DFT results

Task: estimate the PBE+D3 result for Si<sub>2</sub>CGe (space group Pmn2<sub>1</sub>, no. 31).
Answer: density of states within about 0.2 eV of the Fermi energy 0.173 states/eV per atom

Q: What does DFT-PBEsol give for the (110) surface of TiVC2 (space group P4/mmm) (4.2 Å film)?
A: The density of states within about 0.2 eV of the Fermi energy is 0.428 states/eV per atom.

Task: estimate the vdW-DF-cx result for the (010) surface of PtPdSi2 (space group Pmc21) (18.2 Å film).
Answer: density of states within about 0.2 eV of the Fermi energy 0.417 states/eV per atom

Q: What does DFT-PBEsol give for Th<sub>3</sub>B<sub>2</sub>C<sub>3</sub> (space group P2/m, no. 10)?
A: The density of states within about 0.2 eV of the Fermi energy is 0.373 states/eV per atom.

Q: What does DFT-PBEsol give for TaWSi<sub>4</sub> (010) (space group Cmmm, no. 65) (11.9 Å thick)?
A: The density of states within about 0.2 eV of the Fermi energy is 0.416 states/eV per atom.

Task: estimate the WC result for the (11-20) surface of CoAg (space group P-6m2) (8.0 Å film).
Answer: density of states within about 0.2 eV of the Fermi energy 1.063 states/eV per atom, spin polarization P close to the Fermi level -67.24 % and maximum local spin moment 1.809 μB

Task: estimate the DFT-PBE result for B32 LiZn (111) (7.0 Å thick) (remark: doubtful).
Answer: density of states within about 0.2 eV of the Fermi energy 0.492 states/eV per atom

Q: What does DFT-PBEsol give for L10 TiGa (101) (9.1 Å thick)?
A: The density of states within about 0.2 eV of the Fermi energy is 1.061 states/eV per atom.

Task: estimate the DFT-PBE result for CoAuAl<sub>3</sub> (space group P3m1, no. 156).
Answer: density of states within about 0.2 eV of the Fermi energy 0.230 states/eV per atom

Task: estimate the DFT-r2SCAN result for a (100)-oriented film of VO<sub>2</sub> (approximately 11 Å thick).
Answer: density of states within about 0.2 eV of the Fermi energy 0.333 states/eV per atom, spin polarization P close to the Fermi level 100 % and maximum local spin moment 1.347 μB

Q: What does DFT (LDA) give for Sr<sub>2</sub>Pt<sub>2</sub>Cd (100) (space group Immm, no. 71) (4.5 Å thick)?
A: The density of states within about 0.2 eV of the Fermi energy is 0.388 states/eV per atom.

Q: What does rev-vdW-DF2 give for a sheet of B2CTe (space group P3m1) (1 layer)?
A: The density of states within about 0.2 eV of the Fermi energy is 0.267 states/eV per atom.

Task: estimate the DFT-PBEsol result for Ni (111) (6.0 Å thick).
Answer: density of states within about 0.2 eV of the Fermi energy 1.858 states/eV per atom, spin polarization P close to the Fermi level -82.45 % and maximum local spin moment 0.733 μB

Task: estimate the DFT-r2SCAN result for orthorhombic RuB<sub>2</sub> (100) (11.4 Å thick).
Answer: density of states within about 0.2 eV of the Fermi energy 0.248 states/eV per atom

Task: estimate the DFT-r2SCAN result for Ti<sub>3</sub>CN<sub>2</sub> (001) (space group Immm, no. 71) (4.5 Å thick).
Answer: density of states within about 0.2 eV of the Fermi energy 0.289 states/eV per atom

Q: What does DFT-PBE give for HfNiSi<sub>2</sub> (100) (space group Pmn2<sub>1</sub>, no. 31) (7.7 Å thick)?
A: The density of states within about 0.2 eV of the Fermi energy is 0.376 states/eV per atom.